At the r2SCAN+SOC level, the orthorhombic scandium palladium phosphide ScPdP(001) surface (Pnma) (11.2 Å film) shows a work function of 3.1 eV.

At the r2SCAN+D3(BJ) level, a sheet of AuF2 (Cmce) (4 layers) (remark: doubtful: the k-mesh, or the interpolation on it, may be too coarse) shows an electronic DOS in a window of about ±0.2 eV centered on the Fermi energy of 0.377 states/eV per atom.